Compound, Space group, Theory, Result
SrRhO6At, "P312, no. 149", SCAN+rVV10, E_form -1.4 eV per atom
Zr2AgAl2, "P4/mbm, no. 127", HISS, theoretical band-gap energy 0.0 eV